Simulation summary

HfSTe, sheet by PBE (remark: doubtful) → electron affinity 4.6 eV
CdSnBr6, sheet, on the lattice of ZnSnBr6 by r2SCAN → electron affinity 5.1 eV
molybdenum ditelluride, two-dimensional crystal by SCAN → electron affinity 3.7 eV
Sb<sub>2</sub>SeTe<sub>2</sub>, two-dimensional crystal, biaxially strained in plane by -1.5% by HSE06 (remark: doubtful) → electron affinity 3.7 eV
WMoS<sub>4</sub>, two-dimensional crystal, in-plane uniaxial ε = -1%, ⊥ shortest lattice translation by PBE → electron affinity 4.1 eV
WMoTe<sub>4</sub>, two-dimensional crystal by MS2 → electron affinity 3.9 eV
platinum diselenide, two-dimensional crystal by PBEsol+SOC → electron affinity 4.3 eV
SrBi<sub>2</sub>O<sub>4</sub>, two-dimensional crystal, biaxially strained in plane by -0.75% by PBE → electron affinity 1.9 eV
Hf<sub>2</sub>TiSe<sub>6</sub>, two-dimensional crystal by PBEsol → electron affinity 5.3 eV
CaH<sub>2</sub>O<sub>2</sub>, two-dimensional crystal by HSE06@PBE → electron affinity 1.0 eV
HfSn<sub>2</sub>S<sub>5</sub>Se, two-dimensional crystal by PBEsol → electron affinity 5.6 eV
lead(II) oxide, two-dimensional crystal, in-plane uniaxial ε = -1.2%, ⊥ shortest lattice translation by r2SCAN → electron affinity 1.9 eV
NbSeSI<sub>2</sub>, two-dimensional crystal by PBEsol → electron affinity 3.8 eV
SnPtSe<sub>4</sub>, two-dimensional crystal, biaxially strained in plane by -3% by r2SCAN → electron affinity 4.7 eV
ZrS2, sheet, +0.75% uniaxial strain along a shortest lattice vector by LDA → electron affinity 5.5 eV
InGaS<sub>2</sub>, two-dimensional crystal by r2SCAN (remark: doubtful) → electron affinity 4.4 eV
WMoSe<sub>4</sub>, two-dimensional crystal by r2SCAN → electron affinity 5.2 eV
MnNiCl<sub>4</sub>, two-dimensional crystal by PBEsol → electron affinity 5.6 eV
ZnSnI<sub>4</sub>, two-dimensional crystal by HSE06 → electron affinity 3.7 eV
Ga<sub>2</sub>TeSe, two-dimensional crystal, uniaxial strain of +1.5% parallel to the shortest primitive vector by r2SCAN (remark: doubtful) → electron affinity 4.1 eV
germanium telluride, two-dimensional crystal by WC → electron affinity 3.5 eV
W2Se3S, sheet by r2SCAN (remark: doubtful) → electron affinity 3.9 eV
zirconium triselenide, two-dimensional crystal, biaxially strained in plane by +0.8% by LDA → electron affinity 5.2 eV
O<sub>3</sub>I, two-dimensional crystal by HSE06@PBE → electron affinity 5.9 eV
Sb<sub>2</sub>STe<sub>2</sub>, two-dimensional crystal by PBE → electron affinity 4.4 eV
SnNBr, two-dimensional crystal by PBEsol → electron affinity 4.7 eV
AgBP<sub>2</sub>S<sub>6</sub>, two-dimensional crystal, biaxially strained in plane by -0.75% by PBEsol+D3 (remark: doubtful: it relaxed to a cell whose proportions differ from the given one's by over 8%) → electron affinity 4.2 eV
Bi<sub>2</sub>Se<sub>2</sub>Te, two-dimensional crystal by HSE06 → electron affinity 4.5 eV
magnesium oxide, two-dimensional crystal by rVV10 → electron affinity 2.0 eV
InCl, sheet by LDA → electron affinity 2.6 eV
HfZrSiGeTe<sub>8</sub>, two-dimensional crystal, uniaxial strain of +2% parallel to the shortest primitive vector by revPBE → electron affinity 3.9 eV
Al<sub>6</sub>TeS<sub>2</sub>Se<sub>3</sub>, two-dimensional crystal by r2SCAN (remark: doubtful) → electron affinity 3.7 eV